| Compound | Case | Theory | Remark | Log10 of the lowest-barrier hop's rate per second (charge -1, H moves among the metals, at 100 °C) | Log10 of the lowest-barrier hop's rate per second (charge -1, H moves among the metals, at 250 °C) | Log10 of the lowest-barrier hop's rate per second (charge -1, H moves among the metals, at 400 °C) |
|---|---|---|---|---|---|---|
| interstitial hydrogen in amorphous InGaZnO₄ | mean over sites | HSE06 + transition-state theory with r²SCAN prefactors | a learned potential made the glass; not checked against measurements; in r2SCAN it would probably ionise first at some sites | 2.6 | 5.6 | 7.3 |